Computed values

HSE06 gives the Ba1 N2 Si1 (021) surface (Cmce, no. 64) (top layer SiN2, then Ba, from the bulk band edges) an EA of 0.19 eV.
r²SCAN+rVV10 predicts that the C11H18CdO10 (100) surface (P-1, no. 2) (top layer O (out of H2O), then H (out of CH2), H (out of HO), CO2 (out of CHO2), H (out of CHO2), O (out of HO), CH (out of CH2), 2 H (out of H2O) and 2 C, from the bulk band edges) has an EA of 1.99 eV.
HSE06 predicts that the La1 Ni1 Sb1 (111) surface (F-43m, no. 216) (top layer a half-occupied layer of La, then Ni, from the bulk band edges) has an EA of 1.33 eV.
HSE06 predicts that the Lu1 O3 Y1 (11-1) surface (C2, no. 5) (top layer LuO3, then Lu2YO3, from the bulk band edges) has an EA of 0.49 eV.
HSE06 gives the Bi1 In3 S6 (10-1) surface (P21/m, no. 11) (top layer S, then S and In, from the bulk band edges) an EA of 4.79 eV.
r2SCAN gives the Ge1 O5 Sc2 (110) surface (C2/c, no. 15) (top layer O, then Ge, from the bulk band edges) an EA of 2.94 eV.
r2SCAN gives the (011) surface of post-perovskite MgGeO3 (Cmcm) (ending in O over O and O, from the bulk band edges) an EA of 4.99 eV.
r2SCAN gives the Al1 O6 Y3 (010) surface (Cmc21, no. 36) (top layer 2 O, then O, from the bulk band edges) an EA of 2.10 eV.
HSE06 predicts that the Mg1 O4 Sc2 (110) surface (Fd-3m, no. 227) (top layer a half-occupied layer of O, then a half-occupied layer of Sc, a half-occupied layer of O and MgScO2, from the bulk band edges) has an EA of 1.62 eV.
HSE06 predicts that the Ca1 O5 Ti2 (010) surface (Pbam, no. 55) (top layer a half-occupied layer of Ti2O2, then O, from the bulk band edges) has an EA of 4.38 eV.
r²SCAN+rVV10 predicts that the As4 Be1 Cd1 Sn2 (101) surface (I-4, no. 82) (top layer a half-occupied layer of Cd, then As, from the bulk band edges) has an EA of 4.36 eV.
HSE06 predicts that the (0001) surface of RbYS2 (R-3m) (ending in half a plane of Rb over S, from the bulk band edges) has an EA of -1.04 eV.
r2SCAN gives the Ca2 Cu1 F8 (110) surface (C2/m, no. 12) (top layer F, then Cu, from the bulk band edges) (remark: The electron affinity lies outside the usual range, so it may be wrong) an EA of 9.84 eV.
r2SCAN gives the (110) surface of Zn2InPN4 (Pmn21) (ending in In over N, from the bulk band edges) an EA of 3.01 eV.
r²SCAN+rVV10 predicts that the La1 Se3 Y1 (101) surface (Pnma, no. 62) (top layer La (out of LaSe2), then 2 Se (out of LaSe2) and Se, from the bulk band edges) has an EA of 3.75 eV.
r²SCAN+rVV10 predicts that the Ag1 Cl3 Rb2 (100) surface (Pnma, no. 62) (top layer Rb, then Cl, from the bulk band edges) has an EA of 2.15 eV.